First-principles data

DFT (r2SCAN) gives tetragonal IrRhTaTi in #119 a reflectance at 450 nm of 55 %, a reflectance at 550 nm of 55 %, a reflectance at 633 nm of 51 % and a reflectance at 650 nm of 51 %.
DFT (r2SCAN) predicts that cubic GaCuPtMn in #216 has a second-order elastic constant C11 of 158 GPa, a second-order elastic constant C12 of 155 GPa and a second-order elastic constant C44 of 80.0 GPa.
DFT (r2SCAN) gives the Mössbauer signal from 189Os nuclei in orthorhombic OsDyB4 in #55 an Os Mössbauer isomer shift with respect to the ¹⁸⁹Ir source of 0.13 mm/s.
DFT (r2SCAN) predicts that orthorhombic GaPtLu in #62 has a n(Ga 4s) per atom summed over filled states of 1.1, a Ga 4s-band center vs. EF (occupied states) of -7.01 eV, a n(Ga 4p) per atom summed over filled states of 2.4 and a Ga 4p-band center vs. EF (occupied states) of -3.19 eV.
hybrid DFT (HSE06) predicts that AuSiTe in C2/m has a calculated fundamental gap including spin–orbit effects of 0.00 eV.
r²SCAN+U predicts that cubic V2CrO7 in #205 has an E above hull of 62 meV per atom and a crystallographic density Dx of 2.97 g cm⁻³.
DFT (r2SCAN) gives orthorhombic Ni2MgCa6 in #71 a resistivity–mean free path product along the worst axis of 28.3 ×10⁻¹⁶ Ω m².
hybrid DFT (HSE06) gives C4H6N7NaO2 in P21/c a calculated energy band gap of 5.03 eV.